Computed values

Calculations on the (001) face of BaSiSe3 (#12) (5.3 Å thick layer) with vdW-DF3-opt1 (remark: doubtful: it includes the strain energy of another functional's geometry) yield a specific surface energy of 0.2 J m⁻². With PBEsol, we obtain for the (10-10) face of Ru3Co2 (#164) (9.1 Å thick layer) a specific surface energy of 3.0 J m⁻². Calculations on the (100) face of La4BBrCl4 (#12) (8.6 Å thick layer) with PBEsol+D3(BJ) (remark: doubtful: it includes the strain energy of another functional's geometry) yield a specific surface energy of 0.3 J m⁻². With PET-OMAD-S (machine-learned potential), we obtain for the (11-20) face of SrCu2Sn (#194) (8.8 Å thick layer) a specific surface energy of 0.9 J m⁻². Calculations on the (11-20) surface of Sc2NS (P63/mmc) (6.6 Å film) with r2SCAN yield a specific surface energy of 1.7 J m⁻². With MACE-MPA-0 (machine-learned potential), we obtain for the (010) face of DyWB4 (#55) (11.6 Å thick layer) a specific surface energy of 2.3 J m⁻². With vdW-DF3-opt2, we obtain for the (001) face of Sc3BiTe2 (#71) (18.6 Å thick layer) a specific surface energy of 0.9 J m⁻². Calculations on the (110) face of Ti4CuGa5 (#83) (13.1 Å thick layer) with PET-OMAD-S (machine-learned potential) yield a specific surface energy of 2.1 J m⁻². Calculations on the (100) surface of ScAlGe (C2/m) (8.2 Å film) with HSE06 (remark: doubtful: it includes the strain energy of another functional's geometry) yield a specific surface energy of 1.0 J m⁻². With PET-OMat-S (machine-learned potential), we obtain for the (100) face of LaAuGaAl2 (#44) (6.5 Å thick layer) a specific surface energy of 1.0 J m⁻². With PET-OMAD-S (machine-learned potential), we obtain for the (10-10) face of Zr2V3Ru (#194) (4.5 Å thick layer) a specific surface energy of 2.2 J m⁻². With HSE06, we obtain for the (101) face of TaNb4Mn5 (#123) (11.9 Å thick layer) (remark: doubtful: it includes the strain energy of another functional's geometry) a specific surface energy of 3.7 J m⁻². With r2SCAN, we obtain for the (311) face of L12-ordered CrPt3 (5.8 Å thick layer) (remark: doubtful: it includes the strain energy of another functional's geometry) a specific surface energy of 2.1 J m⁻². Calculations on the (100) face of Mg2Pd2In3 (#12) (4.6 Å thick layer) with r2SCAN+SOC (remark: doubtful: it includes the strain energy of another functional's geometry) yield a specific surface energy of 1.0 J m⁻². Calculations on the (110) face of CrNi4 (#87) (11.7 Å thick layer) with r2SCAN yield a specific surface energy of 2.9 J m⁻². With r2SCAN+SOC, we obtain for the (11-20) face of PtAu3 (#166) (7.1 Å thick layer) (remark: doubtful: it includes the strain energy of another functional's geometry) a specific surface energy of 1.4 J m⁻². Calculations on the (010) face of Co6Ga5Ge (#65) (18.1 Å thick layer) with PBEsol yield a specific surface energy of 1.5 J m⁻². With HSE12+SOC, we obtain for the (100) surface of Y2IrNi (P21/m) (5.2 Å film) (remark: doubtful: it includes the strain energy of another functional's geometry) a specific surface energy of 0.9 J m⁻². With PET-MAD-S 1.6 (machine-learned potential), we obtain for the (100) surface of OsTe2 (Pnnm) (5.3 Å film) a specific surface energy of 1.6 J m⁻². With r2SCAN+D3(BJ)-ATM, we obtain for the (001) surface of KAuS3 (C2/c) (13.8 Å film) a specific surface energy of 0.2 J m⁻². Calculations on the (001) face of Ba2NiO4 (#139) (19.3 Å thick layer) with r2SCAN yield a specific surface energy of 0.3 J m⁻². With mBEEF, we obtain for the (100) face of SrMgPdSi2 (#119) (8.5 Å thick layer) (remark: doubtful: it includes the strain energy of another functional's geometry) a specific surface energy of 1.0 J m⁻². Calculations on the (110) face of MgTaPt2 (#123) (12.1 Å thick layer) with r2SCAN+SOC (remark: doubtful: it includes the strain energy of another functional's geometry) yield a specific surface energy of 2.1 J m⁻². With MS-PBEl, we obtain for the (11-20) face of SnGe4Se2Te3 (#160) (8.3 Å thick layer) (remark: doubtful: it includes the strain energy of another functional's geometry) a specific surface energy of 0.2 J m⁻². With TM, we obtain for the (11-20) face of MgScAu2Si2 (#187) (4.2 Å thick layer) (remark: doubtful: it includes the strain energy of another functional's geometry) a specific surface energy of 1.5 J m⁻². Calculations on the (10-10) surface of Cs2PbF6 (P-3m1) (11.1 Å film) with PET-MAD-S 1.6 (machine-learned potential) yield a specific surface energy of 0.2 J m⁻². With optB88-vdW, we obtain for the (001) face of MgHf2O5 (#63) (5.2 Å thick layer) (remark: doubtful: it includes the strain energy of another functional's geometry) a specific surface energy of 1.9 J m⁻². Calculations on the (110) surface of Mg2Rh (I4/mmm) (8.9 Å film) with SevenNet-l3i5 (machine-learned potential) yield a specific surface energy of 0.8 J m⁻². Calculations on the (110) face of MgCdTe2 (#26) (7.9 Å thick layer) with HSE06 yield a specific surface energy of 0.3 J m⁻². Calculations on the (001) face of CsF2 (#139) (10.7 Å thick layer) with vdW-DF3-opt1 (remark: doubtful: it includes the strain energy of another functional's geometry) yield a specific surface energy of 0.3 J m⁻². Calculations on the (110) face of Cs2NbBr2I4 (#12) (6.8 Å thick layer) with PET-OMat-S (machine-learned potential) yield a specific surface energy of 0.1 J m⁻². With MACE-MPA-0 (machine-learned potential), we obtain for the (100) face of TaRuO4 (#109) (10.2 Å thick layer) a specific surface energy of 1.0 J m⁻².